{"compound": "nitrogen-on-oxygen substitutional defect in InGaZnO4 (amorphous, 270 K/ps cooling)", "system": "charge +1, as N bonded to an O, with O bonded to In at 2.14 Å, In at 2.42 Å, In at 2.61 Å, and N bonded to Ga at 1.92 Å, Zn at 2.01 Å, In at 2.08 Å", "method": "r²SCAN", "remark": "a learned potential made the glass; the holes would rather be in the valence band", "O–N distance [Å]": 1.537, "harmonic frequency of the defect's highest localized mode with the host clamped [cm-1]": 779, "net atomic charge of that O from Bader analysis [e]": -0.88, "net atomic charge of that N from Bader analysis [e]": -0.91}